Task: estimate the r²SCAN+rVV10 shifted to the HSE06 gap result for orthorhombic Rb5NbS4Cl2 (Amm2).
Answer: onset of direct absorption at 1 per μm 3.55 eV, calculated onset above band gap 0.06 eV, onset of direct absorption at 10 per μm 3.73 eV, direct absorption at 589 nm 0.00 per μm and efficiency of an ideal solar cell 0.5 μm thick by direct absorption 1.1 %

Task: estimate the r²SCAN+rVV10 shifted to the HSE06 gap result for tetragonal Tl2UOF5 (I4mm).
Answer: onset of direct absorption at 1 per μm 4.30 eV, calculated onset above band gap 0.43 eV, onset of direct absorption at 10 per μm 6.44 eV, direct absorption at 589 nm 0.00 per μm and efficiency of an ideal solar cell 0.5 μm thick by direct absorption 0.0 %